[HSE] Al8SbAs7 (F-43m), H_{Sb}, ordered phase of the alloy: nearest-neighbour H–Al distance, charge state +2 = 1.91 Å, off-center distance of the H dopant, charge state +2 = 0.91 Å, nearest-neighbour H–Al distance, charge state 0 = 1.67 Å, off-center distance of the H dopant, charge state 0 = 1.32 Å, nearest-neighbour H–Al distance, charge state -2 = 1.63 Å, off-center distance of the H dopant, charge state -2 = 1.33 Å